formula  system  functional  remark  lower bound on the imaginary frequency of the transition state [cm-1]
α-quartz SiO2(10-10) with 7.6 vicinal silanols per nm²  etch step (*O)3SiF + HF(g) + H2O(g) → (*O)2SiF2 + *OH + H2O(g) (HF breaking the Si-O back bond, with H2O as the proton's relay), in-plane supercell area: 1.31 nm2  r²SCAN+rVV10  the reference surface relaxed to a lower form  157